DFT results

compound; case; method; remark; result
surface reaction CH3O* → CH3* + O* on aluminum-terminated D023-ZrAl3(110); -; harmonic transition-state theory on RPBE//rev-vdW-DF2; -; "log10 of the forward rate constant in s⁻¹ (200 °C) -0.7; log10 of the forward rate constant in s⁻¹ (300 °C) 1.9; log10 of the forward rate constant in s⁻¹ (400 °C) 3.7; log10 of the backward rate constant in s⁻¹ (300 °C, per site at unit coverages) -7.0"
Si3H8* → SiH3SiH2* + SiH3* on C54-TiSi2(111) (Si-terminated) with 15.4 F/nm² preadsorbed; periodic surface cell of 1.36 square nanometres; harmonic transition-state theory on optB88-vdW//rev-vdW-DF2; "the same calculation in rev-vdW-DF2 missed its lab check on clean surfaces' barriers; the surface itself rearranges; the layer rearranges into a lower form than its reference; an adsorbed state may be short-lived; it may split as it lands; the layer has a lower arrangement that the search missed; counts from the reactant's rearranged layer; the top may be too high, as its layer is in a higher form than the reactant's; may include a further rebuilding of the surface; only an estimate, as no saddle converged"; "log10 of the forward rate constant in s⁻¹ (200 °C) -21.3; log10 of the forward rate constant in s⁻¹ (300 °C) -15.8; log10 of the forward rate constant in s⁻¹ (400 °C) -12.0"
reaction SiH3N(CH3)2* → N(CH3)2* + SiH3* on Co/Si-terminated CoSi(100) precovered with 3.4 N(CH3)2 per nm²; periodic surface cell of 1.17 square nanometres; harmonic transition-state theory on rev-vdW-DF2; "this method missed its lab check on clean surfaces' barriers; the layer rearranges into a higher form than its reference, and a lower one may exist; it may split as it lands; the barrier may be too high, as the path starts above the reactants' lowest state; may be too fast, as any rise to the separated fragments isn't counted"; "log10 of the forward rate constant in s⁻¹ (200 °C) -2.6; log10 of the forward rate constant in s⁻¹ (300 °C) 0.0; log10 of the forward rate constant in s⁻¹ (400 °C) 1.9"
Al(CH3)3* + MoF6* → Al(CH3)3F* + MoF5* on Mo(111); -; harmonic transition-state theory on optB88-vdW//rev-vdW-DF2; "the same calculation in rev-vdW-DF2 missed its lab check on barriers; the path may rise further; a lower minimum lies just before the saddle; only an estimate, as no saddle converged; further bonds break past the saddle"; "log10 of the forward rate constant in s⁻¹ (200 °C, per site at unit coverages) 9.7; log10 of the forward rate constant in s⁻¹ (300 °C, per site at unit coverages) 9.9; log10 of the forward rate constant in s⁻¹ (400 °C, per site at unit coverages) 10.1"
dissociation step *CCCHCO → *CHCC + *CO on the (100) facet of Ir; -; harmonic transition-state theory on rev-vdW-DF2; this method missed its lab check on barriers; "log10 of the forward rate constant in s⁻¹ (200 °C) 5.3; log10 of the forward rate constant in s⁻¹ (300 °C) 6.8; log10 of the forward rate constant in s⁻¹ (400 °C) 7.8; log10 of the backward rate constant in s⁻¹ (300 °C, per site at unit coverages) 2.4"
reaction iPr-dad* → CH3CH(CH3)NCHCH* + CH3CH(CH3)N* on Al-terminated NiAl(100); iPr-dad: 1,4-diisopropyl-1,4-diazabutadiene; harmonic transition-state theory on RPBE//rev-vdW-DF2; -; "log10 of the forward rate constant in s⁻¹ (200 °C) 7.2; log10 of the forward rate constant in s⁻¹ (300 °C) 8.3; log10 of the forward rate constant in s⁻¹ (400 °C) 9.1; log10 of the backward rate constant in s⁻¹ (300 °C, per site at unit coverages) -3.0; log10 of the reaction probability per collision from the gas (300 °C) 0.0"
reaction Rh(EtCp)(chd)* → Rh(EtCp)* + chd* on Rh(111) precovered with 1.3 (EtCp) per nm²; 1.57 nm² cell, chd: 1,3-cyclohexadiene; harmonic transition-state theory on r²SCAN+rVV10//rev-vdW-DF2; "the same calculation in rev-vdW-DF2 missed its lab check on clean surfaces' barriers; a lower path may have been missed; only an estimate, as no saddle converged; the slab's lower magnetic state isn't used; may be too fast, as any rise to the separated fragments isn't counted"; "log10 of the forward rate constant in s⁻¹ (200 °C) -16.0; log10 of the forward rate constant in s⁻¹ (300 °C) -10.9; log10 of the forward rate constant in s⁻¹ (400 °C) -7.3; log10 of the reaction probability per collision from the gas (300 °C, if the layer doesn't block it) -14.8"
SiF2N(CH3)2* → SiFN(CH3)2* + F* on Si/Ti-terminated Ti5Si3(0001); -; harmonic transition-state theory on r²SCAN+rVV10//rev-vdW-DF2; "the same calculation in rev-vdW-DF2 missed its lab check on barriers; run without spin, with rev-vdW-DF2's change with spin added; the program warned about an electronic state; the barrier may be too low, as DFT didn't follow the whole path"; "log10 of the forward rate constant in s⁻¹ (200 °C) 5.6; log10 of the forward rate constant in s⁻¹ (300 °C) 6.9; log10 of the forward rate constant in s⁻¹ (400 °C) 7.8; log10 of the backward rate constant in s⁻¹ (300 °C, per site at unit coverages) -0.7"